DFT results

| Formula | Symmetry | Case | observed | Functional | Result |
|---|---|---|---|---|---|
| Zn2Pb3MgTe6 | P3m1 | - | - | GGA-PBEsol | density 5.891 g/cm³; mean distance to the nearest neighbour 2.833 Å; lattice constant a 4.426 Å; lattice constant c 25.63 Å; mean distance from the Pb site to its 4 nearest neighbours 3.106 Å |
| Al2O3 | R3m | +1.6% uniaxial deformation along [0001] | unstrained Al2O3 (phase not stated): density = 4 g/cm³ (fiber) | GGA-PBE | lattice constant a 3.028 Å; lattice constant c 17.78 Å; density 3.599 g/cm³; mean distance to the nearest neighbour 1.887 Å; shortest distance from Al to its first shell of neighbours 1.748 Å; longest distance from Al to its first shell of neighbours 2.022 Å |
| AlSb | Immm | - | AlSb (F-43m): density = 4.2176 g/cm³ (289 K, specific gravity 16/4 C) | GGA-PBEsol | density 5.519 g/cm³; mean distance to the nearest neighbour 2.813 Å; lattice constant a 3.241 Å; lattice constant b 4.909 Å; lattice constant c 5.626 Å; shortest distance from Al to another atom 2.813 Å |
| MoSeTe | P3m1 | - | - | rev-vdW-DF2 | energy relative to the P-6m2 order with 0% unlike pairs -2.506 meV/atom |
| Mg2SiO4 | P-3m1 | -1% uniaxial deformation along [0001] | - | GGA-PBEsol | mean transverse strain 0.263 % |
| Ga4InYN6 | Cm | under biaxial strain of +3.6% in the (010) plane, other dimensions fixed | - | HSE06@PBE | computed band gap 2.01 eV |
| Sn4S7Se | R3m | -2.4% equibiaxial strain in (10-10) | - | PET-MAD-S 1.6 (machine-learned potential) | volume 23.2 Å³/atom |
| VTaO5 | P2_1/m | shear strain of +4.5% between the [100] and [010] directions | - | AM05 | hole mass (harmonic mean over directions) 2.495 m_e |